First-principles data

Formula	Case	Method	Remark	ΔEa,app (covered − clean), with gas-phase reference states [eV]
reaction AlH3(N(CH3)3)* → AlH3* + N(CH3)3* on Al/Rh-terminated RhAl(110) precovered with 15.8 Rh per nm²	1.01 nm² cell	RPBE//rev-vdW-DF2	only an estimate, as no saddle converged; the clean surface's value is doubtful	0.86
reaction Rh(acac)(CO)2* + O* → Rh(CH3C(O)CHC(CH2)O)(CO)2* + OH* on Rh(211) precovered with 7.9 O per nm²	1.78 nm² cell, acac: acetylacetonate	r2SCAN+rVV10//rev-vdW-DF2	the same calculation in rev-vdW-DF2 missed its lab check on clean surfaces' barriers; the barrier may be too high, as the path starts above the reactants' lowest state; the layer rearranges into a higher form than its reference, and a lower one may exist; the slab's lower magnetic state isn't used; it binds differently on the clean surface; the clean surface's cell may differ in width	3.29
reaction Ru(PhEt)(chd)* + O* → Ru(cyclo[CH2CHCHCHCHCH])(PhEt)* + OH* on Ru(10-15) precovered with 5.9 O per nm²	1.69 nm² cell, PhEt: ethylbenzene, chd: 1,3-cyclohexadiene	RPBE//rev-vdW-DF2	the barrier may be far too high, as the path may not begin at the reactant's lowest pose; the layer rearranges into a higher form than its reference, and a lower one may exist; the search may have missed a lower arrangement of the layer; a lower path, on which other bonds change too, may exist; the clean surface was searched harder than the layer; only an estimate, as no saddle converged; the clean surface's cell may differ in width	2.96
(CH3)3CN ligand loss, Mo((CH3)3CN)2(N(CH3)2)2* → Mo((CH3)3CN)(N(CH3)2)2* + (CH3)3CN*, on the (110) surface of molybdenum carrying 5.7 preadsorbed CH3 per nm²	1.75 nm² cell	optB88-vdW//rev-vdW-DF2	the same calculation in rev-vdW-DF2 missed its lab check on clean surfaces' barriers; getting through the layer probably has a higher barrier; it binds differently on the clean surface	3.90
AlI3* → AlI2* + I* on Cl-precovered Al/Co-terminated CoAl(110) (6.6 Cl/nm²)	0.91 nm² cell	optB88-vdW//rev-vdW-DF2	the same calculation in rev-vdW-DF2 missed its lab check on clean surfaces' barriers; the saddle has no imaginary mode on a rigid slab; the layer rearranges into a higher form than its reference, and a lower one may exist; it binds differently on the clean surface	2.53
reaction SiH2I2* → SiH2I* + I* on Si-terminated MnP-type RhSi(011) (axes b < a < c) precovered with 4.4 PF3 per nm²	1.58 nm² cell	RPBE//rev-vdW-DF2	it binds differently on the clean surface	1.65
CH3OH* → CH2OH* + H* on Ir(211) at a MeCp precoverage of 1.6 nm⁻²	1.82 nm² cell	rev-vdW-DF2	this method missed its lab check on clean surfaces' barriers; the clean surface's cell may differ in width	0.26
reaction TiCpCl3* → TiCpCl2* + Cl* on Si-terminated C54-TiSi2(111) precovered with 3.3 (Cp) per nm²	1.82 nm² cell	rev-vdW-DF2	this method missed its lab check on clean surfaces' barriers; only an estimate, as no saddle converged; the clean surface's cell may differ in width; it binds differently on the clean surface	0.73
surface step SiH3CH3(ads) → CH3(ads) + SiH3(ads) on Ni/Si-terminated NiSi(111) with a preadsorbed PF3 coverage of 2.6 nm⁻²	1.16 nm² cell	RPBE//rev-vdW-DF2	the clean surface was searched harder than the layer	0.53
Mo(CH3NCH2)(ads) → Mo(ads) + CH3NCH2(ads) on Mo3Si(110), Si termination, Si precoverage 17.7 nm⁻²	1.35 nm² cell	optB88-vdW//rev-vdW-DF2	the same calculation in rev-vdW-DF2 missed its lab check on clean surfaces' barriers; the barrier may be too high, as the path starts above the reactants' lowest state; the search may have missed a lower arrangement of the layer; only an estimate, as no saddle converged	-0.11
reaction Cu(hfac)(vtms)* → Cu(CF3C(O)CC(CF3)O)(vtms)* + H* on Al-terminated θ-CuAl2(001) precovered with 1.6 CH3CH(CH2)CH3 per nm²	1.83 nm² cell, hfac: hexafluoroacetylacetonate, vtms: vinyltrimethylsilane, SiC5H12	rev-vdW-DF2	this method missed its lab check on clean surfaces' barriers; the layer has a lower arrangement that the search missed; the clean surface was searched harder than the layer; the clean surface's value is doubtful; it binds differently on the clean surface	0.48
reaction Sc(acac)3* → Sc(CH3C(O)CHC(CH2)O)(acac)2* + H* on Al/Sc-terminated Al3Sc(111) precovered with 1.5 acac per nm²	2.03 nm² cell, acac: acetylacetonate	rev-vdW-DF2	this method missed its lab check on clean surfaces' barriers; the barrier may be too high, as the path starts above the reactants' lowest state; the layer rearranges into a higher form than its reference, and a lower one may exist; it binds differently on the clean surface	0.85
decomposition of SiCl4* to SiCl3* + Cl* on Co/Si-terminated CoSi(100) preloaded with 1.9 (Cp)/nm²	1.56 nm² cell	optB88-vdW//rev-vdW-DF2	the same calculation in rev-vdW-DF2 missed its lab check on clean surfaces' barriers; DFT didn't follow the whole path; the clean surface's cell may differ in width	-0.29
reaction Ru(Me-amd)2(CO)2* → Ru(Me-amd)(CO)2* + Me-amd* on Al-terminated RuAl(100) precovered with 1.9 CH3CH(CH2)CH3 per nm²	1.61 nm² cell, Me-amd: N,N'-dimethylacetamidinate	r2SCAN+rVV10//rev-vdW-DF2	the same calculation in rev-vdW-DF2 missed its lab check on clean surfaces' barriers; the barrier may be far too high, as the path may not begin at the reactant's lowest pose; the clean surface was searched harder than the layer; DFT didn't follow the whole path; the clean surface's value is doubtful; it binds differently on the clean surface	-0.47
SiH4* → SiH3* + H* on Br-precovered, Si-terminated TaSi2(10-12) (7.9 Br/nm²)	1.53 nm² cell	r2SCAN+rVV10//rev-vdW-DF2	the same calculation in rev-vdW-DF2 missed its lab check on clean surfaces' barriers; the layer has a lower arrangement that the search missed; the surface itself rearranges; the layer rearranges into a higher form than its reference, and a lower one may exist; may include a further rebuilding of the surface; getting through the layer probably has a higher barrier; it binds differently on the clean surface	1.87